Computed values

Formula, Symmetry, Case, Theory, Remark, Result
GaAs, F-43m, "C_As substitutional defect at a 90° Shockley partial with Ga core, Burgers vector 1/6⟨112⟩, line along ⟨110⟩, glide plane (111), core structure: glide set, with the double-period reconstruction, one defect per 16.0 Å of line", r2SCAN, "this method missed its lab check in Si; the core shifts or is rebuilt, so it depends on the defects' spacing; includes the potential of a charged line, which depends on the cell", "binding energy to the dislocation (positive if they attract, Fermi level 0.21 eV above the valence band) 0.83 eV; binding energy to the dislocation (positive if they attract, Fermi level 0.82 eV above the valence band) 0.00 eV"
Si, Fd-3m, "germanium impurity on a silicon site at a pure-edge Lomer dislocation, Burgers vector 1/2⟨110⟩, line along ⟨110⟩, glide plane (001), core structure: 5/7 ring, one defect per 15.4 Å of line", HSE06 on r²SCAN geometries, the same calculation in r2SCAN missed its lab check; the crystal between the cell's cores is strongly sheared, "binding energy to the dislocation (positive if they attract, charge 0) 0.21 eV"
GaP, F-43m, "As dopant on the P sublattice at the Ga-core Lomer dislocation (pure edge), Burgers vector 1/2⟨110⟩, line along ⟨110⟩, glide plane (001), core structure: 5/7 ring, one defect per 15.4 Å of line", HSE06 on r²SCAN geometries, the same calculation in r2SCAN missed its lab check in Si; the crystal between the cell's cores is strongly sheared, "binding energy to the dislocation (positive if they attract, charge 0) 0.40 eV"
W, Im-3m, "Sc on W's site at the 1/2⟨111⟩ screw dislocation, Burgers vector 1/2⟨111⟩, line along ⟨111⟩, one defect per 8.2 Å of line", PBEsol, the same calculation in r2SCAN missed its lab check, binding energy to the dislocation (positive if they attract) 0.15 eV
Cu, Fm-3m, "iron replacing copper at the pure edge (1/2)⟨110⟩ dislocation, 1/2⟨110⟩(111) slip system, dislocation line along ⟨112⟩, one defect every 8.7 Å along the dislocation", r²SCAN on PBEsol geometries, "this method missed its lab check; only the best place tried, as it's hardly bound or is repelled", binding energy to the dislocation (positive if they attract) 0.04 eV
Mo, Im-3m, "S interstitial at the 1/2⟨111⟩ 71° mixed dislocation, 1/2⟨111⟩(110) slip system, dislocation line along ⟨111⟩, one defect every 8.1 Å along the dislocation", r²SCAN on PBEsol geometries, this method missed its lab check in other metals, binding energy to the dislocation (positive if they attract) 4.81 eV
InP, F-43m, "Ga_P at the perfect screw dislocation, Burgers vector 1/2⟨110⟩, line along ⟨110⟩, core structure: glide set, reconstructed with a double period, one defect per 16.7 Å of line", r2SCAN, this method missed its lab check in Si, "binding energy to the dislocation (positive if they attract, charge 0) 1.71 eV; binding energy to the dislocation (positive if they attract, charge -1) 1.39 eV"
SiC, P63mc, "As on Si's site at the C core of the basal 90° Shockley partial, 4H polytype, Burgers vector 1/3⟨1-100⟩, line along ⟨11-20⟩, glide plane (0001), core structure: glide set, with the double-period reconstruction, one defect per 12.3 Å of line", r2SCAN, this method missed its lab check in Si, "binding energy to the dislocation (positive if they attract, charge +1) 0.29 eV"
Ir, Fm-3m, "Bi on Ir's site at the 1/2⟨110⟩ edge dislocation, Burgers vector 1/2⟨110⟩, line along ⟨112⟩, glide plane (111), one defect per 9.4 Å of line", RPBE on PBEsol geometries, the same calculation in r2SCAN missed its lab check in other metals, binding energy to the dislocation (positive if they attract) 2.61 eV
Ru, P63/mmc, "C in an interstitial site at an edge ⟨a⟩ dislocation on the prismatic plane, dislocation with 1/3⟨11-20⟩ Burgers vector on the (1-100) slip plane, line sense along [0001], supercell length 8.5 Å per defect along the line", PBEsol, the same calculation in r2SCAN missed its lab check in other metals, binding energy to the dislocation (positive if they attract) 1.54 eV
Ge, Fd-3m, "As on Ge's site at the 90° Shockley partial, Burgers vector 1/6⟨112⟩, line along ⟨110⟩, glide plane (111), core structure: glide set, with the double-period reconstruction, one defect per 16.1 Å of line", r2SCAN, this method missed its lab check in Si, "binding energy to the dislocation (positive if they attract, charge +1) 0.22 eV"
Al, Fm-3m, "hafnium replacing aluminum at the pure edge (1/2)⟨110⟩ dislocation, 1/2⟨110⟩(111) slip system, dislocation line along ⟨112⟩, one defect every 9.8 Å along the dislocation", RPBE on PBEsol geometries, the same calculation in r2SCAN missed its lab check, binding energy to the dislocation (positive if they attract) 0.15 eV